Ni3Mg2P (No. 166)
functional: r²SCAN
V/N: 12.6 Å3/atom

BaMn2O9P2 (No. 62)
functional: r2SCAN+U
bulk modulus K: 94 GPa

MoYB4 (No. 55)
functional: Meep, on r2SCAN+rVV10 with the gap of HSE06
metalens zone efficiency at 365 nm: 14 %

Cd4Te3Se (No. 215)
functional: phonons at Γ and the response to a field (r2SCAN+rVV10)
εs (AMSET input): 10.5
effective polar phonon energy: 22 meV

Tm2CaO4 (No. 62)
functional: r²SCAN
ρ: 7.94 g/cm3
ΔE vs. competing phases: 40 meV/atom

Hf(CN2)2 (Pbcn)
functional: r²SCAN
magnetic moment: 0.00 μB/atom

Sr(SH)Br (P63mc)
functional: r2SCAN+rVV10
ΔHf: -1.54 eV atom⁻¹

Al7BN8 (No. 8), (010) slab
functional: r²SCAN
surface energy per unit area: 2.74 J/m^2

SnZnAg2Te4 (No. 82)
functional: r²SCAN
V/N: 32.2 Å3/atom

La3SbN2 (No. 63)
functional: r²SCAN
ρ: 5.66 g/cm3
ΔE vs. competing phases: 67 meV/atom
cohesive energy: 5.49 eV atom⁻¹

Ta2Si (No. 62)
functional: r2SCAN+rVV10
shear modulus μ: 126 GPa
modulus of elasticity in tension: 318 GPa

K2SrTi10O22 (Cm)
functional: r2SCANh
ΔHf: -3.29 eV atom⁻¹